{"formula": "CCHCC adsorbed on the Al/Ir-terminated IrAl(110) surface", "xc": "RPBE//rev-vdW-DF2", "remark": "the same calculation in rev-vdW-DF2 missed its lab check", "ΔE_f [CH4(g)/H2(g) reference] [eV]": 7.72}
{"formula": "α-aluminium oxide", "sg": "R-3c", "case": "Ba(Al) center", "xc": "DD-RSH-CAM", "nearest-neighbour Ba–O distance, charge state +3 [angstrom]": 2.17, "displacement of Ba from the lattice site in charge state +3 [angstrom]": 0.69, "nearest-neighbour Ba–O distance, charge state +2 [angstrom]": 2.23, "displacement of Ba from the lattice site in charge state +2 [angstrom]": 0.54, "nearest-neighbour Ba–O distance, charge state +1 [angstrom]": 2.21, "displacement of Ba from the lattice site in charge state +1 [angstrom]": 0.58}
{"formula": "C in place of one Ni atom 1.7 Å below the Ni/Si-terminated NiSi(111) surface", "case": "axes b < a < c, C relaxes off the site", "xc": "rev-vdW-DF2", "remark": "this method missed its lab check on pure metals", "substitutional formation energy (C from CH4(g) − 2 H2(g), Ni to ferromagnetic solid Ni) [eV]": 3.57, "E_segr from a like site at 4.0 Å depth to this site (negative if exothermic) [eV]": -0.38}
{"formula": "Sb adatom on free-standing graphene with a divacancy having 4 edge C atoms substituted by O", "xc": "r²SCAN+rVV10", "remark": "this method missed its lab check", "binding energy at the most stable site, relative to the free atom (positive = bound) [eV]": 0.18, "transition-state energy for penetration relative to the free atom [eV]": 1.51, "relative energy of the deepest site (zero: Sb atom in its bulk) [eV]": 2.61, "energy relative to bulk Sb at the transition state for passing through [eV]": 4.30, "ΔE_min (ref. adatom on pristine sheet) [eV]": -0.02, "energy of the penetration transition state referenced to the adatom on the pristine sheet [eV]": 1.68}
{"formula": "WCl6* on Si-terminated tetragonal WSi2(112) with W* preadsorbed at 18.5 nm⁻²", "case": "slab area 1.24 × 10⁻¹⁴ cm² per cell", "xc": "rev-vdW-DF2", "remark": "an adsorbed state may be short-lived; it may split as it lands; the layer is metastable", "d_min(W_ads-W_surf) [angstrom]": 3.39, "minimum bond length from adsorbed-species chlorine to surface tungsten [angstrom]": 2.33, "r_max(W–Cl), adsorbate-internal bonds [angstrom]": 2.61}
{"formula": "gaseous B(iBu)3", "xc": "PBE0-D3(BJ)", "μ [D]": 0.45, "HOMO level [eV]": -7.80, "calculated HOMO-LUMO separation [eV]": 7.36, "zero-point correction [kJ/mol]": 970.2, "S°(298 K) [J/(mol K)]": 545, "calculated harmonic wavenumber of the strongest IR absorption band [cm⁻¹]": 3114}
{"formula": "pristine TiN(100)", "case": "reaction GaMe3 → C3H8Ga* + H* (by C-H scission, on the surface's metal atoms; GaMe3 = trimethylgallium), 1.16 nm² of surface per supercell", "xc": "r²SCAN+rVV10", "C–H separation at the saddle point for the bond that breaks [angstrom]": 1.76, "lower bound on the imaginary frequency of the transition state [cm⁻¹]": 844, "zero-point energy correction to the transition-state energy relative to the separated reactants [eV]": -0.11}
{"formula": "polar orthorhombic (Pca21) ZrO2 with Ge on 6.25% of the cation sites", "case": "(001) film at -2% biaxial strain, one quasi-random Zr30Ge2O64 cell", "xc": "r²SCAN+rVV10", "volume per cation site [Å^3]": 32.91, "mean anion polar displacement (fluorite reference) [angstrom]": 0.260, "in-plane film stress, averaged over the two in-plane directions (tensile > 0) [GPa]": -8.8}
{"formula": "wurtzite GaN doped with 50% Sc on the cation sites", "case": "(0001) film, -2% epitaxial strain, one Ga24Sc24N48 SQS supercell", "xc": "r2SCAN", "remark": "not checked against measurements", "kt² [%]": 9.4}
{"formula": "a-Si3N4 slab terminated by NH2 (4.3 nm⁻²) and NH (4.3 nm⁻²)", "case": "(dimethylamino)dimethyl(octyl)silane adsorbed, 2.33 nm² of surface per supercell", "xc": "transition-state theory on r²SCAN+rVV10", "remark": "not checked against measurements; one patch of a glass that a learned potential made; the slab has a lower form", "molecular desorption activation energy from the local Arrhenius slope at 250 °C [eV]": 0.99, "log10(ν_des / s⁻¹) for desorption of the intact molecule at 250 °C": 20.2, "150 °C rate constant for desorption as the intact molecule, as log10(k/s⁻¹)": 8.3, "250 °C rate constant for desorption as the intact molecule, as log10(k/s⁻¹)": 10.6, "350 °C rate constant for desorption as the intact molecule, as log10(k/s⁻¹)": 12.1}
{"formula": "supported Au_4 cluster on a single layer of WS2", "case": "minimum-energy piled-up or vertical arrangement", "xc": "r²SCAN+rVV10", "shortest Au-Au distance in the cluster [angstrom]": 2.52, "closest contact with a surface S atom [angstrom]": 2.26, "cluster net charge from Bader analysis [e]": -0.11, "cluster net spin magnetic moment from Hirshfeld analysis [μB]": 0.0, "cluster–support adhesion energy, E_adh (gas-phase cluster fixed in the adsorbed geometry as reference, positive for binding) [eV]": 2.59}
{"formula": "amorphous InGaO_x (In/Ga = 1/2)", "case": "In atom (bonded to 6 O; to 5 O without the defect; 2.66 Å from the defect) at interstitial H (charge +1; as a hydroxyl; nearest metals Ga at 2.5 Å, Ga at 2.6 Å, In at 2.7 Å, Ga at 2.7 Å and In at 2.9 Å)", "xc": "r2SCAN", "remark": "not checked against measurements; a learned potential made the glass; includes a lasting rearrangement of the glass; without the cell's charged background, about 0.2 eV higher per unit of positive charge; with the core hole its sign may differ", "initial-state In 1s binding energy relative to the average for indium in the defect-free film [eV]": 0.30, "initial-state contribution to the In 1s binding energy shift, referenced to the same atom with no defect present [eV]": -0.03}
{"formula": "amorphous SiO2 surface with an OH density of 4.1 nm⁻²", "case": "reaction [C5H13O2Si]* + Mo(CO)6 → [C5H13O2Si]Mo(CO)5* + CO at a full inhibitor layer of trimethoxy(propyl)silane (bound by Si(nPr)(OMe)3 + H* → SiC5H13O2* + CH4O; 2.8 per nm²), 1.45 nm² of surface per supercell", "xc": "HSE06-D3(BJ)//r²SCAN+rVV10", "remark": "not checked against measurements; one patch of a glass that a learned potential made; the slab has a lower form", "ΔE‡ relative to the separated reactants [eV]": 1.17, "activation barrier from the adsorbed state [eV]": 1.69, "final-state energy with products adsorbed, relative to reactants at infinite separation [eV]": 0.83, "ΔE_rxn (separated reactants → separated products) [eV]": 0.84}
{"formula": "P substituting for Al at the coincidence interface of Al-terminated θ-CuAl2(001) with TiN(001)", "case": "0.72 nm² of interface per solute atom, surface cell ratio 1:4, relative rotation 0°, residual TiN strain 0.3% / 0.3%", "xc": "RPBE", "remark": "not checked against measurements; an idealized interface, with no sites tried inside the TiN; the solute relaxes over 1 Å off that site", "min E_seg vs. substitutional solute in bulk CuAl2 (E_seg < 0: segregation favored) [eV]": -0.25}
{"formula": "bare (110) face of tungsten", "case": "tris(dimethylamino)silane adsorbed on a full inhibitor layer of butanethiol (bound by BuSH → C4H9* + S* + ½ H2; 2.7 per nm²), less one molecule per cell,, 1.48 nm² of surface per supercell", "xc": "transition-state theory on r²SCAN+rVV10", "remark": "not checked against measurements; with estimated vibrations", "molecular desorption activation energy from the local Arrhenius slope at 250 °C [eV]": 0.83, "log10(ν_des / s⁻¹) for desorption of the intact molecule at 250 °C": 18.3, "150 °C rate constant for desorption as the intact molecule, as log10(k/s⁻¹)": 8.5, "250 °C rate constant for desorption as the intact molecule, as log10(k/s⁻¹)": 10.4, "350 °C rate constant for desorption as the intact molecule, as log10(k/s⁻¹)": 11.6}
{"formula": "IrF4 + O⁻ channel of DEA to gaseous IrOF4", "xc": "B2GP-PLYP-D3(BJ)//ωB97X-D3(BJ)", "remark": "not checked against measurements", "thermodynamic energy threshold E_thr at 0 K [eV]": 1.61}
{"formula": "amorphous indium gallium zinc oxide with an atomic ratio of In:Ga:Zn = 10:1:1", "case": "10 O atoms (those within 4 Å of the defect) at an O vacancy (charge +2; the missing O was bonded to 3 In and 1 Zn; nearest metals Zn at 2.3 Å, In at 2.3 Å, In at 2.4 Å, In at 2.7 Å and Zn at 3.1 Å)", "xc": "r2SCAN", "remark": "not checked against measurements; a learned potential made the glass; without the cell's charged background, about 0.2 eV higher per unit of positive charge", "site-averaged initial-state O 1s CLBE shift relative to the same sites without the defect [eV]": 0.41}
{"formula": "gas-phase reaction P(vinyl)Cl2 → PCl2 + vinyl", "xc": "PBE0-D3(BJ)", "P-C bond length to the leaving ligand in the reactant [angstrom]": 1.803, "overall Wiberg-Mayer bond order between the leaving ligand and the rest of the complex": 0.98, "relaxed force constant of the breaking bond [N/m]": 318, "atoms-in-molecules (AIM) charge on the leaving ligand in the reactant [e]": -0.51, "D_e to unrelaxed fragments [kJ/mol]": 346}
{"formula": "rutile TiO2 supercell (8 formula units) with 1 In substituting for Ti and 1 Cl for O", "case": "minimum-energy arrangement among those tried, cell and ions relaxed to zero stress, Cm, a ≤ b along the undistorted rutile axes, single-domain state, fixed cell, 0 K", "xc": "r²SCAN+rVV10 with PBEsol's Born charges and ε∞", "remark": "this method missed its lab check; a very soft mode makes the permittivity uncertain along one axis; the cell is polar, so this may be a frozen ferroelectric's response; undoped rutile TiO2 comes out much too soft", "min. principal dielectric constant (static)": 22.9, "intermediate principal static dielectric constant": 48.3, "static dielectric constant ε_s (largest principal component)": 630}
{"formula": "amorphous indium gallium zinc oxide with an atomic ratio of In:Ga:Zn = 4:1:1", "case": "O atom (bonded to 3 In and 1 Zn at 1.95 to 2.24 Å), sample 3, generated by quenching, no defect introduced", "xc": "r²SCAN with semicore states", "remark": "such values missed their lab check; a learned potential made the glass", "C_Q (e²qQ/h) of ¹⁷O [MHz]": 1.74}
{"formula": "low-density a-InGaZnO4 model with ρ = 5.53 g·cm⁻³", "case": "O atom (bonded to 2 Ga and 1 Zn at 1.87 to 2.03 Å), sample 3, generated by quenching, no defect introduced", "xc": "HSE06 on r²SCAN geometries", "remark": "such values missed their lab check; a learned potential made the glass", "C_Q (e²qQ/h) of ¹⁷O [MHz]": 4.63}
{"formula": "the gas-phase ion-pair formation e⁻ + Si(NMe2)(OMe)3 → Si(OMe)3⁺ + NMe2⁻ + e⁻", "xc": "ωB97M-V//ωB97X-D3(BJ)", "remark": "not checked against measurements", "thermodynamic energy threshold E_thr at 0 K [eV]": 9.94}
{"formula": "H/Si(100)-(2×1) at 1 ML coverage (one H on each dimerized Si)", "case": "band of the rock of CH3 bonded to Si (the highest in wavenumber of 3 such; 3 modes per cell) at the reacting site after the step Si-H* + SiMe3(NMe2) → Si-SiMe3* + HNMe2, computational cell 1.2 nm² in area", "xc": "PBEsol", "remark": "the product may have lower forms", "ω_harm (intensity-weighted mean) [cm⁻¹]": 817}
{"formula": "the gas-phase dissociative ionization e⁻ + HMe-amd → Me-amd + H⁺ + 2 e⁻", "case": "parent molecule: N,N'-dimethylacetamidine", "xc": "ωB97M-V//ωB97X-D3(BJ)", "thermodynamic energy threshold E_thr at 0 K [eV]": 17.48}
{"formula": "Lu-terminated CrB-type LuSi(010) with a flat, clean surface", "case": "cut with its top layer 0.63 Å above the next (Si) layer, primitive surface cell", "xc": "r2SCAN", "percentage change in the first interlayer spacing on relaxation [%]": -25.0}
{"formula": "reaction [MoO2(OH)2(H2O)] + C7H6O3 ⇌ [MoO2(C7H5O3)(OH)(H2O)] + H2O in aqueous solution", "case": "ligand, in any protonation state: salicylate", "xc": "ωB97M-V/C-PCM//B3LYP-D4 with no outer waters", "remark": "not checked against measurements, and ωB97M-V/SMD's mean absolute error on binding constants is 8.1 log units", "log10(K_eq) at T = 25 °C": 1.1}
{"formula": "cobalt", "sg": "Fm-3m", "xc": "r²SCAN on rescaled PBEsol geometries", "remark": "not checked against measurements", "area-normalised bulk conductance in the ballistic limit ([111] direction, 300 K) [×10¹⁵ S/m²]": 1.23}
{"formula": "gaseous tetraisopropoxohafnium (Hf(OiPr)4)", "case": "C atom (bonded to 3 H and C; one of 8 alike), isolated molecule", "xc": "r²SCAN+rVV10", "length of the C–H bond [angstrom]": 1.09, "interatomic distance between bonded C atoms [angstrom]": 1.52}
{"formula": "amorphous indium gallium zinc oxide with an atomic ratio of In:Ga:Zn = 1:4:1", "case": "Ga atom (bonded to 4 O; 2.75 Å from the defect) at interstitial H (charge -1; as a hydroxyl; nearest metals Ga at 2.4 Å, In at 2.4 Å, Ga at 2.6 Å, Ga at 2.7 Å and Ga at 3.3 Å)", "xc": "r2SCAN", "remark": "such values missed their lab check; a learned potential made the glass; metals trap two of the electrons, and in HSE06 such forms are almost never as stable as charge +1; includes a lasting rearrangement of the glass", "⁷¹Ga NMR quadrupolar coupling parameter C_Q [MHz]": -16.4, "quadrupolar asymmetry": 0.63}
{"formula": "hydroxylated (-111) surface of monoclinic ZrO2, with 4.5 bridging OH groups per nm²", "case": "reaction C4H9S* → C4H8 + S* + H* at a full inhibitor layer of butanethiol (bound by BuSH + OH* → C4H9S* + H2O; 3.0 per nm²), 1.33 nm² of surface per supercell", "xc": "transition-state theory on HSE06-D3(BJ)//r²SCAN+rVV10", "remark": "r2SCAN+rVV10 missed its lab check on layers' densities and losses; the loss may only thin the layer; with estimated vibrations", "log10 of the net rate per site in s⁻¹ at 150 °C, ignoring competing reactions": -13.9, "log10 of the net rate per site in s⁻¹ at 250 °C, ignoring competing reactions": -8.7, "log10 of the net rate per site in s⁻¹ at 350 °C, ignoring competing reactions": -5.2, "log10 of the net rate per site in s⁻¹ at 450 °C, ignoring competing reactions": -2.7}
{"formula": "ruthenium metal", "sg": "P63/mmc", "case": "Ir at an Ru lattice site, (0001)⟨11-20⟩ edge dislocation,, b = 1/3⟨11-20⟩, line direction ⟨1-100⟩, slip plane (0001), one defect per 9.3 Å of dislocation line", "xc": "PBEsol", "shortest bond length of Ir at the dislocation core [angstrom]": 2.58, "Löwdin charge on Ir at the dislocation core [e]": 0.21, "distance of the lowest-energy site from the dislocation core centre [angstrom]": 2.3, "ΔV/V (Voronoi) of its most favorable site in the clean core [%]": 11.2}
{"formula": "amorphous indium gallium zinc oxide with an atomic ratio of In:Ga:Zn = 4:2:3", "case": "O atom (bonded to 1 In and 2 Zn; 3.79 Å from the defect) at an O vacancy (charge +2; the missing O was bonded to 1 In, 1 Ga and 1 Zn; nearest metals Zn at 2.1 Å, Ga at 2.4 Å, In at 2.5 Å, In at 3.0 Å and Zn at 3.0 Å)", "xc": "LAK on r²SCAN geometries", "remark": "such values missed their lab check; a learned potential made the glass", "C_Q (e²qQ/h) of ¹⁷O [MHz]": -3.46}